the gas-phase dissociative electron attachment e⁻ + SnMe3(dmae) → SnMe2(dmae)⁻ (rearranged) + CH3, dmae: 2-dimethylaminoethoxo by B2GP-PLYP-D3(BJ)//ωB97X-D3(BJ) (remark: not checked against measurements) → thermochemical threshold energy at 0 K 0.99 eV
the gas-phase dissociative ionization e⁻ + Htfac → CH3C(O)CHC(CF2)OH⁺ + F + 2 e⁻, parent molecule: trifluoroacetylacetone (enol) by r2SCAN-D4//ωB97X-D3(BJ) → thermochemical threshold energy at 0 K 12.76 eV
electron-induced dipolar dissociation of gaseous HfOF2 into F⁻ and HfOF⁺ by B2GP-PLYP-D3(BJ)//ωB97X-D3(BJ) (remark: not checked against measurements) → thermochemical threshold energy at 0 K 10.71 eV
gas-phase dissociative ionization e⁻ + GeCl(NMe2) → GeCl⁺ + NMe2 + 2 e⁻ by PBE0-D3(BJ)//ωB97X-D3(BJ) (remark: not checked against measurements) → thermochemical threshold energy at 0 K 10.64 eV
gas-phase ion-pair formation e⁻ + Ta(NtBu)(NMe2)2 → Ta(NtBu)(NMe2)⁺ + NMe2⁻ + e⁻ by r2SCAN-D4//ωB97X-D3(BJ) (remark: not checked against measurements) → thermochemical threshold energy at 0 K 9.33 eV
electron-induced dipolar dissociation of gaseous SnFBr into F⁻ and SnBr⁺ by B2GP-PLYP-D3(BJ)//ωB97X-D3(BJ) (remark: not checked against measurements) → thermochemical threshold energy at 0 K 8.70 eV
the gas-phase ion-pair formation e⁻ + As(O)H → AsO⁺ + H⁻ + e⁻ by r2SCAN-D4//ωB97X-D3(BJ) (remark: not checked against measurements) → thermochemical threshold energy at 0 K 10.26 eV
gas-phase ion-pair formation e⁻ + CuCp(CO) → Cu(CO)⁺ + Cp⁻ + e⁻ by B2GP-PLYP-D3(BJ)//ωB97X-D3(BJ) (remark: not checked against measurements) → thermochemical threshold energy at 0 K 8.83 eV
gas-phase electron-impact dissociative ionization e + CF2ClI → CF2I⁺ + Cl + 2e by B2GP-PLYP-D3(BJ)//ωB97X-D3(BJ) (remark: this method's mean absolute error is over its lab check's limit) → thermochemical threshold energy at 0 K 11.35 eV
the gas-phase dissociative ionization e⁻ + SnMe3(OSiH3) → SnMe3⁺ + SiH3O + 2 e⁻ by ωB97M-V//ωB97X-D3(BJ) (remark: not checked against measurements) → thermochemical threshold energy at 0 K 10.67 eV
the gas-phase dissociative ionization e⁻ + nBuOH → nPr + CH2OH⁺ + 2 e⁻, parent molecule: 1-butanol by CCSD(T)//ωB97X-D3(BJ) → thermochemical threshold energy at 0 K 11.15 eV
gas-phase dissociative ionization e⁻ + GaMe(AsH3) → Ga(AsH3)⁺ + CH3 + 2 e⁻ by CCSD(T)//ωB97X-D3(BJ) (remark: not checked against measurements) → thermochemical threshold energy at 0 K 8.02 eV
the gas-phase dissociative ionization e⁻ + BMe2F → BMeF + CH3⁺ + 2 e⁻ by CCSD(T)//ωB97X-D3(BJ) (remark: not checked against measurements) → thermochemical threshold energy at 0 K 14.31 eV
gas-phase electron-impact dissociative ionization e + As(OH)3 → As(OH)2⁺ + OH + 2e by r2SCAN-D4//ωB97X-D3(BJ) (remark: not checked against measurements) → thermochemical threshold energy at 0 K 11.34 eV
gas-phase electron-impact dissociative ionization e + SiHFBr2 → SiFBr2⁺ + H + 2e by r2SCAN-D4//ωB97X-D3(BJ) (remark: not checked against measurements) → thermochemical threshold energy at 0 K 11.71 eV
gas-phase dissociative ionization e⁻ + BH(OiPr) → B(OiPr) + H⁺ + 2 e⁻ by PBE0-D3(BJ)//ωB97X-D3(BJ) (remark: not checked against measurements) → thermochemical threshold energy at 0 K 16.14 eV
gas-phase ion-pair formation e⁻ + Ru(acac)(cod) → Ru(cod)⁺ + acac⁻ + e⁻, acac: acetylacetonato, cod: 1,5-cyclooctadiene by PBE0-D3(BJ)//ωB97X-D3(BJ) (remark: not checked against measurements) → thermochemical threshold energy at 0 K 7.52 eV
gas-phase ion-pair formation e⁻ + BCl2(NEt2) → BCl2⁻ + NEt2⁺ (rearranged) + e⁻ by B2GP-PLYP-D3(BJ)//ωB97X-D3(BJ) (remark: not checked against measurements) → thermochemical threshold energy at 0 K 9.19 eV
gas-phase negative ion formation via e⁻ + GeFI3 → GeFI2 + I⁻ by r2SCAN-D4//ωB97X-D3(BJ) (remark: not checked against measurements) → thermochemical threshold energy at 0 K -0.69 eV
the gas-phase dissociative electron attachment e⁻ + HfCl(OMe)2 → Hf(OMe)2⁻ + Cl by PBE0-D3(BJ)//ωB97X-D3(BJ) (remark: not checked against measurements) → thermochemical threshold energy at 0 K 4.96 eV
dissociative (e,2e) ionization of gas-phase VO(NH2)3 to NH2⁺ and neutral VO(NH2)2 by CCSD(T)//ωB97X-D3(BJ) (remark: not checked against measurements; some of this molecule's thresholds have a large triples correction) → thermochemical threshold energy at 0 K 14.44 eV
gas-phase ion-pair formation e⁻ + MoO2Cl(NEtMe) → MoO2Cl⁻ + NEtMe⁺ (rearranged) + e⁻ by PBE0-D3(BJ)//ωB97X-D3(BJ) (remark: not checked against measurements; a ground state's spin is unsure) → thermochemical threshold energy at 0 K 6.41 eV
electron-induced dipolar dissociation of gaseous MoOFCl into F⁻ and MoOCl⁺ by B2GP-PLYP-D3(BJ)//ωB97X-D3(BJ) (remark: not checked against measurements) → thermochemical threshold energy at 0 K 10.49 eV
the gas-phase ion-pair formation e⁻ + tmeda → (CH3)2NCH2CH2⁺ (rearranged) + NMe2⁻ + e⁻, parent molecule: tetramethylethylenediamine by CCSD(T)//ωB97X-D3(BJ) (remark: not checked against measurements) → thermochemical threshold energy at 0 K 7.49 eV